According to r2SCAN molecular dynamics, the Ga primary knock-on atom (PKA) in cubic GaSb [F-43m, #216] (144-atom simulation box at 0 K, individual trajectory at recoil energy 7.57 eV, 4 bonded Sb neighbours, impulse along [-1 1 0.2] at 43° to the direction towards one of them, Ga atom 4.3 Å forward along the recoil axis and 0.6 Å off it) has a PKA displacement at t = 57.77 fs of 2.03 Å, a PKA displacement at t = 86.39 fs of 2.75 Å, a PKA displacement at t = 132.92 fs of 3.56 Å, a PKA displacement at t = 192.92 fs of 4.01 Å, a PKA displacement at t = 290.42 fs of 4.53 Å and a PKA displacement at t = 440.42 fs of 5.44 Å.
According to r2SCAN molecular dynamics, the O primary knock-on atom (PKA) in HfO2 (baddeleyite-type monoclinic cell, a < b < c, β = 99°, recoil atom bonded to 3 Hf, 192-atom supercell at 0 K, PKA direction [-0.48 0.21 1], 46° off the direction to a bonded neighbour, impact parameter 1.1 Å to the O atom 2.5 Å ahead, single trajectory, PKA energy 88.7 eV) (remark: the pseudopotentials are a few % off in the closest collision) has a PKA displacement at t = 27.49 fs of 5.00 Å, a PKA displacement at t = 41.47 fs of 4.32 Å, a PKA displacement at t = 61.79 fs of 4.18 Å, a PKA displacement at t = 92.92 fs of 4.58 Å, a PKA displacement at t = 138.65 fs of 3.85 Å and a PKA displacement at t = 207.67 fs of 4.06 Å.
According to r2SCAN molecular dynamics, the Al primary knock-on atom (PKA) in cubic AlSb [F-43m, #216] (PKA bonded to 4 Sb, 144-atom supercell, T = 0 K, recoil about 3° off [100] and 53° from the direction to a bonded neighbor, impact parameter 2.0 Å with the Sb atom 4.7 Å ahead, single trajectory at a PKA energy of 14.3 eV) has a PKA displacement at t = 36.54 fs of 3.13 Å, a PKA displacement at t = 53.52 fs of 4.21 Å, a PKA displacement at t = 83.16 fs of 4.47 Å, a PKA displacement at t = 119.83 fs of 4.27 Å, a PKA displacement at t = 183.13 fs of 3.93 Å and a PKA displacement at t = 270.79 fs of 4.37 Å.